Calculated properties

Crystal & Space group & System & Functional & Result \\
\hline
alpha-quartz SiO2 & P3221 & Al on Si's site next to Zr on Si's site, charge 0, C1 symmetry & r²SCAN & mean Al–O distance (defect Al to 3 O neighbours) 1.721 angstrom; total spin magnetic moment 1 μ_B \\
cubic Y2O3 & Ia-3 & Al on Y's site next to a vacancy of O, charge 0, C1 symmetry & RPBE at r2SCAN's lattice & mean Al–O distance (defect Al to 3 O neighbours) 1.893 angstrom \\